At the r2SCAN+rVV10 with HSE06 band edges level, a Te vacancy in defect chalcopyrite CdAl2Te4 (space group #82) shows an E_ZPL (hole capture, initial charge -1) of 1.50 eV, a Franck–Condon shift for hole capture at charge -1 of 0.40 eV, an emission peak energy for radiative hole capture in charge state -1 of 1.10 eV and a PL FWHM (300 K, hole capture, initial charge -1) of 0.35 eV. According to DFT-HSE06, a H-on-O substitution in monoclinic ZrO2 (reduced coordinates (0.43, 0.17, 0.66), position 4e) has an E_ZPL (hole capture, initial charge 0) of 4.89 eV, a Franck–Condon shift for hole capture at charge 0 of 0.88 eV, an average phonon energy for hole capture in charge state 0 of 69 meV, a Huang–Rhys factor S (lower bound, hole capture, q = 0) of 12.7, a ΔEb (classical, nonradiative hole capture, q = 0) of 4.57 eV and an emission peak energy for radiative hole capture in charge state 0 of 4.01 eV. According to r2SCAN+rVV10 with HSE06 band edges, a Cr-on-Mg substitution in AgMg2AlSe4 (space group #121) has a ZPL position for electron capture by a center of charge +1 of 2.01 eV, a dFC (electron capture, initial charge state +1) of 0.31 eV, an average phonon energy ⟨ħω⟩ for electron trapping at a defect of charge +1 of 30 meV, a Huang–Rhys factor (lower bound) for electron capture in the +1 charge state of 10.5, a configuration-coordinate crossing-point barrier for electron capture by the +1 charge state of 2.28 eV and an Eem (radiative e⁻ capture, initial charge +1) of 1.70 eV. According to r2SCAN with HSE06 band edges, a Eu-on-Ca substitution in Ca(SCN)2 (space group #15) has a ZPL position for electron capture by a center of charge +1 of 3.46 eV, a dFC (electron capture, initial charge state +1) of 0.39 eV, an average phonon energy ⟨ħω⟩ for electron trapping at a defect of charge +1 of 63 meV, a Huang–Rhys factor (lower bound) for electron capture in the +1 charge state of 6.3, a configuration-coordinate crossing-point barrier for electron capture by the +1 charge state of 6.00 eV and an Eem (radiative e⁻ capture, initial charge +1) of 3.07 eV. According to r2SCAN with HSE06 band edges, Cl on O's site in zircon-type LuVO4 (space group I41/amd) (remark: further charges may be stable) has an E_ZPL (hole capture, initial charge 0) of 3.29 eV, a Franck–Condon shift for hole capture at charge 0 of 0.93 eV, an average phonon energy for hole capture in charge state 0 of 75 meV, a Huang–Rhys factor S (lower bound, hole capture, q = 0) of 12.3, a ΔEb (classical, nonradiative hole capture, q = 0) of 1.51 eV and an emission peak energy for radiative hole capture in charge state 0 of 2.36 eV. At the r2SCAN with HSE06 band edges level, Cl on O's site in NaErO2 (space group C2/c) (site 8f at 0.21 0.44 0.21) (remark: further charges may be stable) shows an E_ZPL (hole capture, initial charge 0) of 5.25 eV, a Franck–Condon shift for hole capture at charge 0 of 0.96 eV, an average phonon energy for hole capture in charge state 0 of 49 meV, a Huang–Rhys factor S (lower bound, hole capture, q = 0) of 19.4, a ΔEb (classical, nonradiative hole capture, q = 0) of 4.79 eV and an emission peak energy for radiative hole capture in charge state 0 of 4.29 eV. According to r2SCAN with HSE06 band edges, C on O's site in MgSO4 (space group Cmcm) (site 8f at 0 0.25 0.06) has a ZPL position for electron capture by a center of charge +1 of 4.54 eV, a dFC (electron capture, initial charge state +1) of 1.22 eV, an average phonon energy ⟨ħω⟩ for electron trapping at a defect of charge +1 of 113 meV, a Huang–Rhys factor (lower bound) for electron capture in the +1 charge state of 10.9, a configuration-coordinate crossing-point barrier for electron capture by the +1 charge state of 2.25 eV and an Eem (radiative e⁻ capture, initial charge +1) of 3.32 eV. At the r2SCAN+rVV10 with HSE06 band edges level, the Te self-interstitial in ZnTe (space group #216) shows a ZPL position for electron capture by a center of charge +1 of 1.97 eV, a dFC (electron capture, initial charge state +1) of 0.15 eV, an average phonon energy ⟨ħω⟩ for electron trapping at a defect of charge +1 of 21 meV, a Huang–Rhys factor (lower bound) for electron capture in the +1 charge state of 6.9, a configuration-coordinate crossing-point barrier for electron capture by the +1 charge state of 5.67 eV and an Eem (radiative e⁻ capture, initial charge +1) of 1.82 eV. At the r2SCAN+rVV10 with HSE06 band edges level, the Se self-interstitial in ordered Cd0.5Zn0.5Se (space group #156) shows a ZPL position for electron capture by a center of charge +1 of 1.57 eV, a dFC (electron capture, initial charge state +1) of 0.30 eV, an average phonon energy ⟨ħω⟩ for electron trapping at a defect of charge +1 of 19 meV, a Huang–Rhys factor (lower bound) for electron capture in the +1 charge state of 15.5, a configuration-coordinate crossing-point barrier for electron capture by the +1 charge state of 1.35 eV and an Eem (radiative e⁻ capture, initial charge +1) of 1.27 eV. At the r2SCAN+rVV10 with HSE06 band edges level, an O vacancy in Bi(HSeO3)(SeO3) (space group #9) (Wyckoff position 4a (0.22, 0.33, 0.62)) (remark: further charges may be stable) shows a ZPL position for electron capture by a center of charge +1 of 2.88 eV, a dFC (electron capture, initial charge state +1) of 1.09 eV, an average phonon energy ⟨ħω⟩ for electron trapping at a defect of charge +1 of 58 meV, a configuration-coordinate crossing-point barrier for electron capture by the +1 charge state of 0.74 eV, an Eem (radiative e⁻ capture, initial charge +1) of 1.79 eV and a FWHM at 300 K of the luminescence from electron capture by a centre of charge +1 of 0.66 eV. At the r2SCAN with HSE06 band edges level, interstitial Ru in trigonal YOF shows an E_ZPL (hole capture, initial charge +1) of 3.95 eV, a Franck–Condon shift for hole capture at charge +1 of 1.48 eV, an average phonon energy for hole capture in charge state +1 of 54 meV, a Huang–Rhys factor S (lower bound, hole capture, q = +1) of 27.5, a ΔEb (classical, nonradiative hole capture, q = +1) of 1.03 eV and an emission peak energy for radiative hole capture in charge state +1 of 2.47 eV. At the r2SCAN with HSE06 band edges level, an Al-on-C substitution in Be2C (space group #225) (remark: further charges may be stable) shows an E_ZPL (hole capture, initial charge -1) of 1.41 eV, a Franck–Condon shift for hole capture at charge -1 of 0.44 eV, an average phonon energy for hole capture in charge state -1 of 87 meV, a Huang–Rhys factor S (lower bound, hole capture, q = -1) of 5.1, a ΔEb (classical, nonradiative hole capture, q = -1) of 0.53 eV and an emission peak energy for radiative hole capture in charge state -1 of 0.97 eV.